Simulation summary

At the PBEsol level, Sr2WTiO6 [C2/m] (-2.4% axial strain along [100] at fixed cross-section) shows an average DOS within approximately ±0.2 eV of the Fermi level of 0.270 states/eV per atom and a uniaxial tensile stress (negative in compression) of -7.954 GPa.